Formula  Symmetry  System  Method  Remark  Spin density integrated over the atom's Voronoi cell [electrons]
4H-silicon carbide  -  oxygen-scandium pair (O_i–Sc_Si), 4H polytype, charge 0, spin 1/2, on the quasi-cubic site of Si, about Cs symmetry, nucleus: Si with 4 C at 1.84 to 1.93 Å, 4.8 Å from the atom with the most spin  r2SCAN on HSE06 geometries  -  0.008
monoclinic HfO2  P21/c  Nb on Hf's site next to interstitial N, charge -1, spin 1/2, about C1 symmetry, nucleus: Hf with 7 O at 2.03 to 2.86 Å and 1 N at 2.18 Å, 3.53 Å from the atom with the most spin  r2SCAN on HSE06 geometries  this charge is never the stable one  0.010
HfZrO4  Pc  C on O's site next to N on O's site, polar orthorhombic phase, Hf and Zr in alternate (001) planes, charge 0, spin 1/2, on the O site with 2 Hf and 2 Zr at a mean 2.19 Å and the O site with 2 Hf and 2 Zr at a mean 2.19 Å, about C1 symmetry, nucleus: Hf with 6 O at 2.03 to 2.39 Å and 1 C at 2.60 Å, 2.6 Å from the atom with the most spin  PBEsol on HSE06 geometries  -  0.048